First-principles data

DFT-r2SCAN predicts that a Ga atom (neighbours O at 1.81, 1.84, 1.85 and 1.87 Å; nearest metal Ga at 3.02 Å; 3.94 Å from the defect) at an O vacancy (charge +2; the missing O was bonded to 3 Ga; nearest metals Ga at 2.4 Å, Ga at 2.5 Å, Ga at 2.7 Å, Ga at 3.1 Å and Ga at 3.7 Å) in amorphous Ga<sub>2</sub>O<sub>3</sub> (a-Ga<sub>2</sub>O<sub>3</sub>) (remark: not checked against measurements; a learned potential made the glass; includes a lasting rearrangement of the glass; without the cell's charged background, about 0.2 eV higher per unit of positive charge; with the core hole its sign may differ) has an initial-state Ga 1s binding-energy shift (relative to its element's mean in the defect-free film) of -0.39 eV and an initial-state Ga 1s binding-energy shift (relative to the same atom without the defect) of -0.78 eV. r2SCAN+rVV10 predicts that the band of the Si-Cl stretch of Cl bonded to Rh and Si (one mode per cell) at the reacting site before the step SiH2Cl* → SiH2* + Cl* (earlier: SiH2Cl2 dissociates at its bond to Cl) on bare rhodium (111) substrate (cell covering 1.0 square nanometres) (remark: not checked against measurements) has an infrared intensity (per cell, field normal to the surface) of 1.8 km/mol. r2SCAN+rVV10 gives a shorted capacitor of wurtzite Al0.67Sc0.33N (0001) between Pt(111) electrodes (8 cation planes thick, ordered alloy with zigzag chains of the rarer cation, fcc Pt strained to fit the film, abrupt single-domain model, with Hf in place of all the outermost cations at its top interface, polarized toward the top interface) (remark: the same calculation in HSE06 missed its lab check) an electron barrier (interface that the polarization points away from) of 1.59 eV, an electron barrier (interface that the polarization points toward) of 1.00 eV, a hole barrier (interface that the polarization points away from) of 1.45 eV and a hole barrier (interface that the polarization points toward) of 2.03 eV. r2SCAN+rVV10 predicts that the reaction Si2H6(g) → SiH3* + SiH3* (dissociative adsorption) at the two atoms of one dimer (bare As and bare As) on clean InAs(001)-β2(2×4) (for a top dimer in a 2.96 nm² periodic cell) (remark: this method missed its lab check on barriers) has an activation barrier (from the adsorbed state) of 1.73 eV, a transition-state energy (relative to the separated reactants) of 1.35 eV, a reverse barrier of 1.12 eV and an overall barrier (largest rise from any state to a later one) of 1.73 eV. TASK on r2SCAN geometries gives Si<sub>3</sub>Ge:Tl (P-4m2, 12.5% of Ge sites, [Tl] = 1.5×10²¹ cm⁻³) (ordered alloy, neutral dopants in a periodic supercell, undoped r2SCAN lattice parameters, without SOC) (remark: the same calculation in HSE06 missed its lab check; the mass is rough, as the band is strongly mixed) an optical effective mass of the holes of 0.347 m_e and a unscreened plasma energy of 2.45 eV. DFT-PBEsol gives disilicon dinitride oxide (Si<sub>2</sub>N<sub>2</sub>O) [#36] (sinoite-type structure with c < b < a, uniaxial tensile loading along [010], all other stress components relaxed to zero) a true tensile stress (at 30% tensile strain) of 49.5 GPa and a true tensile stress (at 32.5% tensile strain) of 49.3 GPa. rev-vdW-DF2 gives 1L-ZrS<sub>2</sub> on polar 1L-Al<sub>2</sub>Se<sub>3</sub> (α-In<sub>2</sub>Se<sub>3</sub> type) (1×1/1×1 interface, polar sheet strained to commensurability, its P toward ZrS<sub>2</sub>, contact on its CN = 4 side) (remark: not checked against measurements; rough, as the gap is nearly or fully closed) a valence band maximum relative to the vacuum above of -5.483 eV and a conduction band minimum relative to the vacuum above of -5.523 eV. PBE0-D3(BJ)//ωB97X-D3(BJ) gives the reactant complex of the gas-phase oxidative addition NbCp(CO)3 + SiH2Cl2 → Nb(SiH2Cl)CpCl(CO)3 (spin singlet) (remark: not checked against measurements) an enthalpy at 298 K relative to the separated reactants of -113.9 kJ/mol.